Computed values

Compound; Case; Theory; Remark; Harmonic wavenumber (intensity-weighted mean) [cm-1]; Anharmonic wavenumber (Morse estimate) [cm-1]; Harmonic wavenumber with D in place of H [cm-1]
dried amorphous SiO2, with strained, exposed Si and 1.4 free OH per nm²; band of the symmetric C-H stretch of CH3 bonded to Si (3 modes per cell) at the reacting site after the step O-H* + SiMe3(NMe2) → O-SiMe3* + HNMe2, 1.5 nm² cell; r²SCAN+rVV10; "such values missed their lab check in r2SCAN+rVV10; one small patch, and a learned potential made the glass; the product may have lower forms"; 3014; 2890; 2166